crystal & space group & case & method & remark & mean electron effective mass [electron masses] & measured \\
\hline
monoclinic C2H4N2S2 & P21/c & - & HSE06+D3(BJ) & - & 1.24 & - \\
trigonal Ba3Mg4Zn2Sb6 & P31m & -1.6% uniaxial strain along [11-20] & r2SCAN meta-GGA & - & 0.32 & - \\
monoclinic C6H4BClF3NO2 & C2/c & - & rVV10 & doubtful & 5.71 & - \\
chalcopyrite zinc silicon phosphide & I-42d & -0.8% biaxial strain in the (001) plane & GGA-PBEsol & doubtful & 0.31 & unstrained ZnSiP2 (I-42d): electron mass 0.11 m_e (300 K, Hall effect) \\